First-principles data

When NiAg3Al6 [Pnnm] is calculated with r2SCAN, the plasma frequency is 4.99 eV, the rms Fermi velocity is 8.05 ×10⁵ m/s, the resistivity times mean free path is 17.0 ×10⁻¹⁶ Ω m², the lowest plasma frequency is 4.22 eV, the highest plasma frequency is 5.80 eV and the resistivity times mean free path along best axis is 13.4 ×10⁻¹⁶ Ω m².